Simulation summary

Q: What does r²SCAN+U give for Co3Fe6Ga3O16 (space group Pm, #6)?
A: The volume is 11 Å³ per atom.

Q: What does r2SCAN give for K2ThF6 (space group P-62m)?
A: The volume is 16 Å³ per atom.

Task: estimate the PBE result for Li2ZrS3 (space group C2/m, #12).
Answer: volume 18 Å³ per atom

Task: estimate the r²SCAN+D4 result for LiAsTeS (space group Pmc2_1, #26).
Answer: volume 24 Å³ per atom